{"compound": "NiPSe₃ (nickel phosphorus triselenide)", "space_group": "C2/m, No. 12", "system": "(001) plane strained biaxially by +3.6%", "method": "rVV10", "remark": "not the ground state", "magnetic moment per atom [μ_B/atom]": 0.33}